First-principles data

B2 CsI by GW (G₀W₀@PBE) => calculated band gap 5.57 eV; vs experiment: band gap 6.2 eV
Ti2YKO6 (P4/mmm) by DFT-PBEsol (remark: doubtful) => mean electron mass 0.55 m_e
CoNi2Al3 (P4/mmm) by DFT-PBEsol => volume 11.6 Å³/atom
In2AlSb3 (I-4m2), +1% biaxial strain in the (001) plane by DFT-r2SCAN => lattice constant a 4.592 Å, lattice constant c 19.07 Å, density 5.134 g/cm³, mean distance to the nearest neighbour 2.772 Å, shortest distance from Al to its first shell of neighbours 2.717 Å, longest distance from Al to its first shell of neighbours 2.717 Å
Sn2Au (Fm-3m), lattice fixed to that of IrSn2 by DFT-PBE => mean distance to the nearest neighbour 2.786 Å, mean distance from the Au site to its 8 nearest neighbours 2.786 Å
MgCl2 (P4_2/mnm) by GW (G₀W₀@PBE) => calculated smallest direct gap 7.197 eV; vs experiment: MgCl2 (R-3m): band gap 9.2 eV
CoAg (P-6m2), spins ferromagnetic by SCAN => volume 14.3 Å³/atom
W4GeSi7 (Amm2) by DFT-PBEsol => density of states within about 0.4 eV of the Fermi level 0.139 states/eV per atom
GaIn3Te2S2 (P3m1), biaxial ε_∥ = +0.75%, (0001) plane by PBE0@PBE => calculated band gap 1.48 eV
Zn2CdMg2O5 (Imm2) by DFT-r2SCAN => calculated smallest direct gap 1.328 eV
WMoTe4 (Cm), +0.8% uniaxial strain along [010] by rev-vdW-DF2 => energy relative to the unstrained cell 0.568 meV/atom, uniaxial stress, positive in tension 0.882 GPa
SnCsI2Br (P4/mmm) by DFT-PBE => volume 46.9 Å³/atom
α-GeTe (R3m) by DFT-r2SCAN => calculated band gap 0.58 eV; vs experiment: optical gap 0.8 eV (crystalline, approximate absorption edge, probably Burstein-shifted above the true gap)
Ir3Ge7-type Mo3Sb7, at 3 GPa by DFT-r2SCAN => volume 21.7 Å³/atom
MnCoGe2O6 (C2/c) by PBE+U => volume 11.9 Å³/atom
hcp Co (P63/mmc), -1.6% biaxial strain in the (0001) plane by WC => net moment 1.58 μB/atom; vs experiment: unstrained Co (hexagonal, P63/mmc): saturation moment per atom 1.71 μB (low temperature)
WC-type NbN by PW91 => energy of formation -1.20 eV/atom; vs experiment: NbN (phase not stated): formation enthalpy -56.2 kcal/mol (298 K)
Mg2Zn3Se5 (R3m) by MACE-MPA-0 (machine-learned potential) => shear modulus (Hill average) 21.38 GPa, Young's modulus (Hill average) 56.37 GPa, elastic constant C11 83.03 GPa, elastic constant C12 41.06 GPa, elastic constant C13 30.43 GPa, elastic constant C33 95.74 GPa
Zn4S3Te (P3m1) by MACE-MPA-0 (machine-learned potential) => lowest optical phonon at the zone centre (negative if imaginary) 37.79 cm⁻¹
Ni9Pt2Pd (P4/mmm) by DFT-PBEsol => density of states within about 0.4 eV of the Fermi level 1.536 states/eV per atom, spin polarisation near the Fermi level -61.24 %, largest spin moment on one atom 0.739 μB
TiZrBa2O6 (P4/mmm), biaxial ε_∥ = -1%, (001) plane by rigid-ion Morse (force field) => volume 13.6 Å³/atom
KLaTiO4 (P4/nmm), +1.6% biaxial strain in the (001) plane by SevenNet-0 (machine-learned potential) => energy relative to the unstrained cell 3.322 meV/atom, mean in-plane stress, positive in tension 2.260 GPa
Sr2TiZrO6 (Fm-3m) by DFT-PBE (remark: doubtful: it includes the strain energy of another functional's geometry) => energy of formation -3.19 eV/atom
V2SbO5 (I4_1/amd) by PBE+U => largest spin moment on one atom 1.850 μB
CdMgSTe (P3m1), biaxial ε_∥ = +2%, (0001) plane by DFT-HSE06 => calculated band gap 1.56 eV
AlIn2P2As (P3m1), at 3 GPa by PET-OMat-S (machine-learned potential) => volume 24.3 Å³/atom
ordered Zr0.25Hf0.75O2 (C222) by DFT-PBE => energy of formation -3.54 eV/atom
HfSe3, sheet, on the lattice of HfTe3 by DFT-HSE06 => calculated band gap 1.49 eV
ordered Ti0.5Zr0.5O2 (R-3m) by DFT-r2SCAN (remark: doubtful) => mean electron mass 2.19 m_e
face-centered cubic Pd, biaxial ε_∥ = -2%, (110) plane by DFT-PBE => density of states within about 0.2 eV of the Fermi level 2.152 states/eV per atom, mean Fermi velocity 2.877 10⁵ m/s, mean in-plane stress, positive in tension -4.418 GPa
AgKBr2 (P-3m1) by DFT-PBE => elastic constant C44 4.32 GPa
ordered InP0.8As0.2 (Cm) by GFN1-xTB (tight binding) => shear modulus (Hill average) 23.04 GPa, Young's modulus (Hill average) 61.75 GPa, Poisson's ratio (Hill average) 0.340, Vickers hardness (empirical estimate) 3.479 GPa, longitudinal speed of sound in a polycrystal 4.461 km/s, transverse speed of sound in a polycrystal 2.196 km/s